antiperovskite Ca3BiN (space group Pm-3m)
functional: r2SCAN+rVV10
heat of formation: -1.26 eV atom⁻¹

MgCdSn2P4 (space group I-4)
functional: r2SCAN
heat of formation: -0.30 eV atom⁻¹

SmZn2Ga2 (space group I4/mmm)
functional: r2SCAN
heat of formation: -0.56 eV atom⁻¹

tialite (Al2TiO5)
functional: HSE06
heat of formation: -3.16 eV atom⁻¹
measured: formation enthalpy = -2607.1 kJ/mol, or -3.3776 eV/atom (rhomb, 298 K)

NaHoO2 (space group C2/c)
functional: r2SCAN+rVV10
heat of formation: -3.15 eV atom⁻¹

WCoB (space group Pnma)
functional: r2SCAN
heat of formation: -0.37 eV atom⁻¹

BaNd4Se6 (space group Cmcm)
functional: r2SCAN+rVV10
heat of formation: -2.22 eV atom⁻¹

Ti6SnBi (space group Pm-3)
functional: r2SCAN
heat of formation: -0.26 eV atom⁻¹

orthorhombic CrVO4 (space group Cmcm)
functional: r2SCAN
heat of formation: -2.50 eV atom⁻¹

LiHg12 (space group Im-3)
functional: r2SCAN+rVV10
heat of formation: -0.07 eV atom⁻¹

Sc2Cl3 (space group C2/m)
functional: vdW-DF3-opt2
heat of formation: -1.95 eV atom⁻¹

NaPF6 (space group Fm-3m)
functional: r2SCAN+rVV10
heat of formation: -2.98 eV atom⁻¹